PBEsol on rescaled r2SCAN geometries gives diffusion of interstitial I in titanium trialuminide (TiAl₃) (I4/mmm) (at the energy minimum I displaces one Al atom and sits on its lattice site) (remark: not checked against measurements; the lowest interstitial has a host atom off its site, which may take a high barrier to reach; a lower, broken-up form of the interstitial isn't counted; the small cell strains the saddle, raising its energy; a lower path may have been missed; reaching this path from the most stable site may cost more) a migration energy for three-dimensional diffusion excluding zero-point energy of 2.25 eV and a ZPE-corrected 3D migration barrier (ZPE from r2SCAN) of 2.24 eV.

r2SCAN predicts that diffusion of interstitial F in niobium diboride (NbB₂) (P6/mmm) (remark: not checked against measurements; the real crystal is probably full of vacancies, unlike this ideal one) has a migration energy for three-dimensional diffusion excluding zero-point energy of 0.97 eV and a ZPE-corrected migration barrier for 3D diffusion of 0.95 eV.

r2SCAN gives diffusion of interstitial Br in tungsten (W) (Pm3̄n) (remark: not checked against measurements; the small cell strains the saddle, raising its energy) a migration energy for three-dimensional diffusion excluding zero-point energy of 0.76 eV and a ZPE-corrected migration barrier for 3D diffusion of 0.74 eV.

r2SCAN gives Cl migration by the interstitial mechanism in RuO2 (P42/mnm) (at rest Cl takes a site of O and pushes that atom out) (remark: not checked against measurements; run without spin, though r2SCAN would give the crystal moments; an unconverged hop may be higher; reaching this path from the most stable site may cost more) a migration energy for three-dimensional diffusion excluding zero-point energy of 1.02 eV and a ZPE-corrected migration barrier for 3D diffusion of 1.00 eV.

RPBE on rescaled r2SCAN geometries gives diffusion of interstitial N in trinickel aluminide (Ni₃Al) (Pm3̄m) (remark: not checked against measurements; run without spin, though r2SCAN would give the crystal moments) a migration energy for three-dimensional diffusion excluding zero-point energy of 2.08 eV and a ZPE-corrected 3D migration barrier (ZPE from r2SCAN) of 2.05 eV.

r2SCAN+rVV10 on rescaled r2SCAN geometries gives diffusion of interstitial C in gold (Au) (Fm3̄m) (remark: the same calculation in r2SCAN missed its lab check on diffusivities) a migration energy for three-dimensional diffusion excluding zero-point energy of 0.56 eV and a ZPE-corrected 3D migration barrier (ZPE from r2SCAN) of 0.53 eV.

r2SCAN gives Cl migration by the interstitial mechanism in Nb4N3 (I4/mmm) (on the way Cl takes a site of N and pushes that atom out) (remark: not checked against measurements; the small cell strains the saddle, raising its energy; a lower path may have been missed) a migration energy for three-dimensional diffusion excluding zero-point energy of 4.12 eV and a ZPE-corrected migration barrier for 3D diffusion of 4.12 eV.

PBEsol on rescaled r2SCAN geometries gives diffusion of interstitial O in nickel disilicide (NiSi₂) (Fm3̄m) (remark: not checked against measurements) a migration energy for three-dimensional diffusion excluding zero-point energy of 0.74 eV and a ZPE-corrected 3D migration barrier (ZPE from r2SCAN) of 0.71 eV.

r2SCAN+rVV10 on rescaled r2SCAN geometries gives diffusion of interstitial Cl in zirconium disilicide (ZrSi₂) (Cmcm) (at the energy minimum Cl displaces one Si atom and sits on its lattice site) (remark: not checked against measurements; reaching this path from the most stable site may cost more) a migration energy for three-dimensional diffusion excluding zero-point energy of 2.50 eV and a ZPE-corrected 3D migration barrier (ZPE from r2SCAN) of 2.51 eV.